Simulation summary

1. LiMgBN2 [I-4m2], (100) surface, 15.1 Å film: HSE specific surface energy 0.7 J/m^2
2. ruthenium monoboride (010) [Immm], 12.3 Å slab: r2SCAN+SOC WF 5.5 eV